Computed values

| Formula | Space group | Functional | Remark | Enthalpy of mixing ΔH_mix from the I-4 end members ScAsS4 and AlAsS4 [meV/atom] |
|---|---|---|---|---|
| ScAl3As4S16 | I-4 | r2SCAN | doubtful: the cell and its end members may not have kept one structure | 3.886 |